DFT results

r2SCAN gives an ultrathin sheet of GaSbSeTe2 (remark: doubtful) a work function Φ of 5.30 eV.

r2SCAN gives an ultrathin sheet of ordered W0.5Mo0.5S2 a work function Φ of 5.94 eV.

HSEsol gives an ultrathin sheet of InTaPCl (ε_biax = +1.5% in plane) (remark: doubtful) a work function Φ of 4.57 eV.

LDA predicts that an ultrathin sheet of tantalum diselenide has a work function Φ of 5.64 eV.